{"formula": "2×1-reconstructed Si(001) with rebonded SB steps, otherwise H-terminated", "case": "reaction GeH3SiH3(g) → GeH2SiH3* + H* (dissociative adsorption) at two neighbouring rebonded atoms at a step's foot (bare Si and bare Si), 4.73 nm² cell", "xc": "transition-state theory on r2SCAN+rVV10", "remark": "this method missed its lab check on barriers", "common logarithm of the barrier-crossing frequency per free site, in s⁻¹, from the gas at 1 Torr and 400 °C": 3.9, "common logarithm of the barrier-crossing frequency per free site, in s⁻¹, from the gas at 1 Torr and 600 °C": 3.3, "common logarithm of the barrier-crossing frequency per free site, in s⁻¹, from the gas at 1 Torr and 800 °C": 3.0, "common logarithm of the barrier-crossing frequency per free site, in s⁻¹, from the gas at 1 Torr and 1000 °C": 2.8}